FrAtBr2 (space group R-3m) by r²SCAN+rVV10 => magnitude of the Br quadrupole coupling constant 325 MHz, highest ν_NQR(Br) 163 MHz
Sc2Pd3Si4 (space group #64) by r2SCAN => 3d-projected local density of states at the Fermi level per eV per scandium atom 0.74, 4d-projected local density of states at the Fermi level per eV per palladium atom 0.26, 3p-projected local density of states at the Fermi level per eV per silicon atom 0.26
Ta4W3Pd (space group #47) by r2SCAN => Ta 5d electron count per atom (filled states) 3.9, mean energy of the filled tantalum 5d states measured from the Fermi level -2.50 eV, W 5d electron count per atom (filled states) 5.1, mean energy of the filled tungsten 5d states measured from the Fermi level -2.25 eV, Pd 4d electron count per atom (filled states) 9.1, mean energy of the filled palladium 4d states measured from the Fermi level -4.30 eV
Rb2Ag2SeS (space group #38) by r²SCAN+rVV10 shifted to the HSE06 gap => refractive index na at 589 nm 2.46, refractive index along the b axis at 589 nm 1.89, refractive index n in the crystallographic c direction at λ = 589 nm 2.26
Ca3RuN3 (space group P63/m) by r2SCAN => ρλ figure of merit along the worst transport axis 358 ×10⁻¹⁶ Ω m²
Pd8AlTe2 (space group C2/m) by r2SCAN => imaginary part of the interband dielectric function at 0.5 eV 80, imaginary part of the interband dielectric function at 0.75 eV 44, imaginary part of the interband dielectric function at 1 eV 35, imaginary part of the interband dielectric function at 1.25 eV 30, imaginary part of the interband dielectric function at 1.5 eV 22, imaginary part of the interband dielectric function at 2 eV 17
Nb2Mn3Ni (space group #194) by r2SCAN => 4d-projected local density of states at the Fermi level per eV per niobium atom 1.37, 3d-projected local density of states at the Fermi level per eV per manganese atom 0.60, 3d-projected local density of states at the Fermi level per eV per nickel atom 0.50
Mo3Al2C (space group P4132) by r2SCAN => Mo 4d electron count per atom (filled states) 5.2, mean energy of the filled molybdenum 4d states measured from the Fermi level -3.14 eV, Al 3p electron count per atom (filled states) 2.2, mean energy of the filled aluminum 3p states measured from the Fermi level -4.03 eV, C 2p electron count per atom (filled states) 3.2, mean energy of the filled carbon 2p states measured from the Fermi level -4.95 eV
FeSb2F12 (space group #2) by r²SCAN+U+rVV10 shifted to the HSE06 gap => static refractive index n(0) 1.51, high-frequency dielectric constant ε∞ 2.29, optical constant n at 589 nm 1.53, static electronic birefringence 0.007, refractive-index anisotropy at 589 nm 0.007, reciprocal dispersive power 53
IrCuGa (space group #187) by r2SCAN => formation energy from the elements -0.2 eV per atom
InSn3Te4 (space group #123) by r²SCAN+rVV10 => bare conduction-electron plasma energy Ep 2.65 eV, minimum unscreened plasma energy over polarizations 1.95 eV, lowest plasmon energy 14.54 eV, interband absorption onset energy 0.39 eV, quasi-static Q_LSPR (−ε1/ε2) at 633 nm 0.22, solar energy absorption of an opaque layer 34 %
PmBr2F (space group #160) by r²SCAN+rVV10 => mean atomic volume 25 A^3/atom
V2PdC (space group #194) by r2SCAN => Drude plasma frequency 4.39 eV, √⟨v_F²⟩ 3.41 ×10⁵ m/s, ρλ 9.26 ×10⁻¹⁶ Ω m², minimum unscreened plasma frequency 3.53 eV, largest principal plasma frequency 4.76 eV, resistivity × MFP along the best axis 7.88 ×10⁻¹⁶ Ω m²
SrAgIn (space group Pnma) by r2SCAN => electronic density of states at the Fermi level N(EF) 0.40 per eV per atom
Pb2Ni(PO4)2 (space group #14) by r²SCAN+U => shear modulus G 33.4 GPa, Young's modulus 86.4 GPa, Poisson's ratio ν 0.29, theoretical density 6.34 g cm⁻³, K 69.1 GPa, elastic anisotropy index Aᵁ 0.19
Na3Ba2NpO6 (space group #12) by r²SCAN shifted to the HSE06 gap => direct optical absorption onset E_onset at 1 μm⁻¹ 3.03 eV, calculated E_onset − Eg 0.05 eV, direct optical absorption onset E_onset at 10 μm⁻¹ 5.39 eV, coefficient of direct absorption for 589 nm light 0.00 per μm, ideal solar cell efficiency η (thickness L = 0.5 μm, direct absorption) 2.9 %
Ca2NiPtO6 (space group #14) by r²SCAN+U => N(EF) with SOC 0.33 per eV per atom
Ba4CuRe2O12 (space group #12) by r2SCAN => conduction-band effective mass 10.00 m_e
ZrFePt2 (space group P4/mmm) by r2SCAN => dNN(Pt–Pt) 2.81 Å, first-neighbor distance r(Zr–Fe) 2.81 Å
Co3Sn7 (space group #229) by r2SCAN => shear modulus G 47.5 GPa, Young's modulus 124 GPa, Poisson's ratio ν 0.30, theoretical density 8.69 g cm⁻³, K 104 GPa, elastic anisotropy index Aᵁ 0.36
MgVPd2 (space group #123) by r2SCAN => formation energy from the elements -0.4 eV per atom
Y6GeTe2Se3 (space group #12) by r²SCAN+rVV10 => bare conduction-electron plasma energy Ep 3.48 eV, minimum unscreened plasma energy over polarizations 3.32 eV, lowest plasmon energy 16.18 eV, solar energy absorption of an opaque layer 55 %, light transmittance τv of a 10 nm layer 58 %, energy width ΔE of the hyperbolic window 0.00 eV
Sc4C2BiAs (space group P-6m2) by r2SCAN => As-site Vzz -12.9 ×10²¹ V/m², asymmetry parameter η of the As EFG tensor 0.00, magnitude of the As quadrupole coupling constant 96.9 MHz, highest ν_NQR(As) 48.4 MHz
Li2C5O5·2H2O (space group C2/c) by r²SCAN+rVV10 => H 1s electron count per atom (filled states) 0.4, DOS-weighted average of E − E_VBM over occupied H 1s states -7.92 eV, C 2p electron count per atom (filled states) 2.3, DOS-weighted average of E − E_VBM over occupied C 2p states -6.65 eV, O 2p electron count per atom (filled states) 4.8, DOS-weighted average of E − E_VBM over occupied O 2p states -4.42 eV
RbSb(CO3)2 (space group C2/c) by r²SCAN shifted to the HSE06 gap => direct optical absorption onset E_onset at 1 μm⁻¹ 5.98 eV, calculated E_onset − Eg 0.20 eV, direct optical absorption onset E_onset at 10 μm⁻¹ 6.05 eV, coefficient of direct absorption for 589 nm light 0.00 per μm, ideal solar cell efficiency η (thickness L = 0.5 μm, direct absorption) 0.0 %
Mn3V(PO4)4 (space group #6) by r²SCAN+U => formation energy from the elements -2.4 eV per atom
BaIn2O4 (space group #227) by r2SCAN => mean net atomic charge of Ba from Bader analysis 1.53 e, mean net atomic charge of In from Bader analysis 1.90 e, mean net atomic charge of O from Bader analysis -1.34 e
MgAu2F8 (space group C2/m) by HSE06 => calculated bandgap energy 3.7 eV
ScZrTi2N4 (space group #10) by r2SCAN => first-neighbor distance r(Ti–N) 2.15 Å, first-neighbor distance r(Sc–N) 2.22 Å, first-neighbor distance r(Zr–N) 2.24 Å
AgGe2AsS6 (space group #15) by r2SCAN => conduction-band effective mass 1.20 m_e
Zr10Sn3Bi3 (space group #189) by r2SCAN => mean interband ε″ (800–2500 nm) 31
Y6SbAs2Te3 (space group #12) by r²SCAN+rVV10 => formation energy from the elements -1.7 eV per atom